According to LDA, rhombohedral BFO has a calculated widest gap near the Fermi level of 0.950 eV and a calculated gap between filled and empty levels of 0.950 eV.

According to r²SCAN, the (010) surface of SnGeO4 (Cmmm) (6.6 Å film) has an ionization energy of 8.06 eV.

At the LDA level, the (11-20) surface of MgZnO2 (P3m1) (9.8 Å film) shows an ionization energy of 6.16 eV.

According to GGA-PBE, a (101) slab of C16 Zr2Ni (I4/mcm, #140) (8.2 Å thin film) has a density of states within about 0.2 eV of the Fermi level of 1.268 states/eV per atom.

According to PET-OMat-S (machine-learned potential), CeCoSn (P4/nmm) has an elastic constant C44 of 6.98 GPa and a Poisson's ratio (Hill average) of 0.345.

According to GGA-PBE, a (110) slab of ordered In0.25Al0.75 (Pmmm, #47) (9.6 Å thin film) has a work function of 3.94 eV.

At the GGA-PBE level, the (010) surface of LiAsSe2 (Cc) (8.1 Å film) shows an ionization energy of 5.23 eV.

At the LDA level, a two-dimensional structure of NbWTeS3 shows an energy of mixing from NbWS4 and NbWTe4 as such sheets of 10.29 meV/atom.

According to GGA-PBEsol, ordered MgTe0.5Se0.5 (P-4m2, #115) (remark: doubtful: it includes the strain energy of another functional's geometry) has an energy of mixing from MgTe and MgSe in the F-43m structure of 17.68 meV/atom.

At the SevenNet-0+D3(BJ) (machine-learned potential) level, the neutral point defect Cl_{i} in Zn2NCl (P3m1, #156) (biaxially strained by +2% in the (0001) plane (ordered-cell indices), supercell of 36 atoms, chemical potentials of the pure elements) shows a formation energy of 0.51 eV.

At the r²SCAN level, NbWMoSi6 (Fmm2) shows a density of states within about 0.2 eV of the Fermi level of 0.267 states/eV per atom.

At the r²SCAN level, C substituting for N (site 5 of 8) in GeSi5N8 (Pm) (6.25% C) shows a calculated widest gap near the Fermi level of 2.901 eV and a calculated gap between filled and empty levels of 1.186 eV.

At the GGA-PBE level, BaSrZrSnO6 (F-43m, #216) shows a formation energy of -2.73 eV per atom.

According to GGA-PBE, a (11-20) slab of In3PAs2 (P3m1, #156) (6.5 Å thin film) has an electron affinity of 4.42 eV.

According to GGA-PBEsol, a (100) slab of Ni-Cu-Al compound NiCuAl2 (Imm2, #44) (8.2 Å thin film) has a work function of 4.27 eV.

At the vdW-DF-C09 level, tantalum titanium oxide (TaTiO4) (Cmmm, #65) shows a density of states within about 0.2 eV of the Fermi level of 0.541 states/eV per atom, a spin polarisation near the Fermi level of 47.63 % and a largest spin moment on one atom of 0.465 μB.

At the GGA-PBEsol level, manganese cobalt nickel phosphide (Mn2CoNiP2) (P21/m, #11) shows a volume of 10.9 Å³ per atom.

According to SevenNet-l3i5 (machine-learned potential), ordered KAgSi0.5Ge0.5O3 (C2, #5) has a volume of 16.3 Å³ per atom.

According to GGA-PBE, ordered Ta0.5Nb0.5As0.25P0.75 (Cm, #8) has a volume of 16.3 Å³ per atom.

According to MACE-MPA-0 (machine-learned potential), ordered Be5Zn0.5Cd0.5O6 (P1, #1) has a formation energy of -2.50 eV per atom.

At the optB88-vdW level, a two-dimensional structure of TaS2 (tantalum(IV) sulfide) (R-3m, #166) (1L) shows a density of states at the Fermi level of 0.494 states/eV per atom.

At the LDA level, the point defect P_{S} (site 6 of 6) in Mo3VS6Te2 (P3m1, #156) (1 out of 18) shows a density of states within about 0.4 eV of the Fermi level of 0.283 states/eV per atom, a spin polarisation near the Fermi level of -18.81 %, a net spin moment of the cell of 2.545 μB and a largest spin moment on one atom of 0.893 μB.

According to GGA-PBEsol, the point defect Al_{Pb} (next to 3 S and 3 Te) in Pb3SSeTe (P3m1, #156) (1 out of 12) (remark: doubtful) has a net spin moment of the cell of 0.136 μB and a largest spin moment on one atom of 0.014 μB.

According to PET-OMat-S (machine-learned potential), a (110) slab of Zr2CN (P4/mmm, #123) (9.3 Å thin film) has a surface energy of 1.28 J/m².